DFT results

formula  case  method  lowest Wiberg bond order from V to the ligand's O  highest Wiberg bond order from V to the ligand's O  Wiberg bond order between V and the oxo ligand  WBO(V–OH)
[VO(O₂)₂(OH)]2− in water  roughly pentagonal pyramidal, singlet, ligand bound by 4 O; ligand, in any protonation state: peroxide  ωB97M-V/SMD//B3LYP-D4 with no outer waters  0.64  0.66  1.83  0.55